Computed values

Ba3NF3 (P21/m, monoclinic) was studied in HSE06 hybrid DFT, where its calculated E_g equals 2.27 eV.

Within HSE06 hybrid DFT, Ba2InZrSe5 (Cmc21, orthorhombic) is found to have a calculated E_g of 0.00 eV.

Within r2SCAN meta-GGA, Na2Cu2PuSe4 (C2/m, monoclinic) is found to have a calculated E_g of 0.00 eV.

Within HSE06 hybrid DFT, ZnGa2Se4 (P-42m, tetragonal) is found to have a calculated E_g of 2.18 eV. Measurements on ZnGa2Se4 (phase not stated) find a band gap of 2.2 eV (298 K, approximate value).